As4 K2 Na2 Pd1 Pt1 (space group #12) by vdW-DF2 → mean electron effective mass 0.29 m_e
In1 Sb1 Se1 (space group #6), two-dimensional structure, layer number N = 1 by rVV10 → mean electron effective mass 0.20 m_e
ScBi2SbTe6 (space group Pm), sheet, 2 layers by HISS (remark: doubtful) → mean electron effective mass 0.25 m_e
AsP5 (space group Cm), sheet, 3 layers by r2SCAN+D3(BJ) → mean electron effective mass 0.19 m_e
Ir1 P1 Te1 (space group #14) by GGA-PBEsol → mean electron effective mass 0.78 m_e
Al2 O7 Si2 (space group #12) by r2SCAN+D3(BJ) → mean electron effective mass 0.43 m_e
Cd1 Mg2 Se4 Te2 Zn3 (space group #8) by r²SCAN → mean electron effective mass 0.15 m_e
NaBeP (sodium beryllium phosphide) (space group #129) by GGA-PBEsol (remark: doubtful) → mean electron effective mass 0.42 m_e
TiRuO3 (titanium ruthenium oxide) (space group #11) by PBEsol+U (remark: doubtful) → mean electron effective mass 1.33 m_e
beta-InSe (space group P63/mmc) by rev-vdW-DF2 (remark: doubtful: the gap is so narrow that the bands may be inverted) → mean electron effective mass 0.05 m_e; vs measured: InSe (phase not stated): electron mass 0.143 m_e
CaSn2Te3 (space group Immm) by GGA-PBEsol → mean electron effective mass 0.12 m_e
Sr2CaGa2P4 (strontium calcium gallium phosphide) (space group #1) by SCAN+rVV10 → mean electron effective mass 0.41 m_e